First-principles data

Q: What does DFT-PBE give for a neutral O vacancy (site 4 of 4) in Y2TaNbO8 (space group C2) (24-atom cell, from the pure elements)?
A: The formation enthalpy is 6.11 eV.

Task: estimate the DFT-r2SCAN result for the (0001) surface of ilmenite NiTiO3 (space group R-3) (9.0 Å film) (remark: not the ground state).
Answer: total magnetic moment per atom 0.40 Bohr magnetons per atom

Q: What does DFT-PBE give for the InGaPSb (11-20) surface (space group #156) (4.3 Å film)?
A: The mean NN distance is 2.462 angstrom, the slab thickness between the outermost nuclei is 3.250 angstrom and the minimum interatomic distance is 2.324 angstrom.

Q: What does DFT (LDA) give for the TlBiCl4 (010) surface (space group #65) (5.1 Å film)?
A: The conduction band minimum below the vacuum level is 4.41 eV.

Q: What does PBE+D3(BJ) give for a sheet of CuGaBr4 (space group #10) (1 layer)?
A: The cleaving energy is 0.25 J/m2.

Q: What does DFT-PBEsol give for strontium zirconate (space group #127)?
A: The calculated electronic band gap is 3.23 eV.

Task: estimate the DFT-PBEsol result for TaSiC2 (space group P-4m2).
Answer: density of states within about 0.4 eV of the Fermi energy 0.507 states/eV per atom

Q: What does BLYP give for neutral antisite silicon on the niobium sublattice (Si_Nb) in NbSiC2 (space group #186) (32-atom cell)?
A: The density of states within about 0.4 eV of the Fermi energy is 0.384 states/eV per atom.

Q: What does DFT-PBEsol give for a neutral Ti-on-Zr antisite in ZrTiN2 (space group R-3m) (28-atom cell, from the pure elements)?
A: The formation enthalpy is 0.11 eV.

Task: estimate the PBEsol+D3(BJ) result for neutral interstitial chlorine (Cl_i) in LaBi2O4Cl (space group #123) (32-atom cell, from the pure elements) (remark: doubtful: it includes the strain energy of another functional's geometry).
Answer: formation enthalpy 1.92 eV

Task: estimate the DFT-r2SCAN result for Zn4SeTe3 (space group Cm).
Answer: calculated electronic band gap 1.18 eV

Task: estimate the PBE+D3(BJ) result for a (11-20) film of cadmium silicon arsenide (about 8 Å thick (on the ordered crystal's own axes), with P for the outermost As).
Answer: ionization potential 4.99 eV

Task: estimate the PBE+U result for HfTiO4 (space group I41/a) (remark: doubtful: it includes the strain energy of another functional's geometry).
Answer: mixing enthalpy with respect to P42/nmc HfO2 and P42/nmc TiO2 -62.46 meV per atom

Task: estimate the r2SCAN+rVV10 result for aluminum-site iron (Fe_Al) in In2AlGaP2As2 (space group #42) (1 in 4) (remark: doubtful: it includes the strain energy of another functional's geometry).
Answer: substitution energy E_sub 1.97 eV

Task: estimate the DFT-PBE result for KBi2 (space group Fd-3m) (remark: doubtful: the k-mesh, or the interpolation on it, may be too coarse).
Answer: density of states within about 0.4 eV of the Fermi energy 0.302 states/eV per atom

Q: What does DFT-PBE give for a neutral hafnium monovacancy (V_Hf) in ZrSi2-type hafnium disilicide (30-atom cell, Hf-rich) (remark: doubtful: it includes the strain energy of another functional's geometry)?
A: The formation enthalpy is 3.05 eV.

Task: estimate the r2SCAN+D3(BJ) result for molybdenum-site indium (In_Mo) in NbWMo2S8 (space group #187) (1 in 8).
Answer: density of states within about 0.4 eV of the Fermi energy 0.298 states/eV per atom

Task: estimate the DFT-PBEsol result for the PtPdNi2 (110) surface (space group #47) (8.7 Å film).
Answer: density of states within about 0.2 eV of the Fermi energy 1.693 states/eV per atom, spin polarization near the Fermi level -66.77 % and largest atomic spin magnetic moment 0.838 Bohr magnetons

Task: estimate the r2SCAN+D4 result for a sheet of Al6TeSe3S2 (remark: doubtful).
Answer: ionization potential 6.07 eV

Task: estimate the DFT-HSE06 result for the lanthanum copper oxysulfide (11-20) surface (space group #187) (4.0 Å film).
Answer: conduction band minimum below the vacuum level 1.50 eV

Task: estimate the DFT-PBEsol result for the iron diantimonide (010) surface (space group #58) (12.9 Å film) (remark: doubtful).
Answer: specific surface energy 1.27 J/m2

Task: estimate the DFT-PBEsol result for the silica (110) surface (space group #82) (6.3 Å film).
Answer: ionization potential 8.15 eV
Experiment gives SiO2 (amorphous) an ionisation energy of 9.4 eV.

Q: What does DFT-PBEsol give for neutral antisite tellurium on the molybdenum sublattice (Te_Mo) (next to 2 Mo, 1 Se and 5 Te) in a sheet of Mo4SSeTe6 (24-atom cell) (remark: doubtful)?
A: The work function is 4.71 eV.

Task: estimate the DFT-PBE result for Zn substituting for Mg in Li7Mg (space group P-6m2) (1 in 6).
Answer: density of states within about 0.4 eV of the Fermi energy 0.445 states/eV per atom

Task: estimate the DFT-r2SCAN result for MgCd4STe4 (space group Cm).
Answer: cell volume per atom 32.7 Å³ per atom

Task: estimate the DFT (LDA) result for the (11-20) surface of AlBNAs (space group R3m) (6.5 Å film).
Answer: calculated lowest direct bandgap 1.287 eV

Q: What does DFT-r2SCAN give for a neutral oxygen monovacancy (V_O) (site 3 of 6) in ordered Ga1.5Al0.5O3 (space group #8) (40-atom cell, from the pure elements) (remark: doubtful: it includes the strain energy of another functional's geometry)?
A: The formation enthalpy is 5.44 eV.

Task: estimate the DFT-PBE result for the (001) surface of LaLuO3 (space group Pnma) (11.6 Å film).
Answer: calculated electronic band gap 3.10 eV
In experiments on bulk LaLuO3 (perovskite, Pnma), the optical gap is 5.6 eV.

Task: estimate the DFT (LDA) result for MgZnO2 (space group P3m1).
Answer: calculated electronic band gap 1.55 eV
Measurements on Mg0.5Zn0.5O (alloy) find a band gap of 4.5 eV (film, metastable solid solution).

Task: estimate the DFT-PBEsol result for PdNiGeSi (space group #25).
Answer: lattice parameter along the a axis 3.266 angstrom, length of lattice vector b 3.302 angstrom, unit-cell edge length c 4.975 angstrom, density 8.227 g/cm³, mean NN distance 2.441 angstrom and minimum interatomic distance 2.424 angstrom

Q: What does DFT-r2SCAN give for Sb substituting for Ge (site 1 of 4) in SnGe4Si7 (space group P1) (1 in 8)?
A: The calculated widest band gap in the vicinity of the Fermi level is 0.345 eV and the calculated energy gap between occupied and unoccupied states is 0.000 eV.

Q: What does DFT-PBEsol give for a neutral Ti vacancy in ZrTiSi2 (space group Pmc21) (32-atom cell)?
A: The density of states within about 0.4 eV of the Fermi energy is 0.441 states/eV per atom.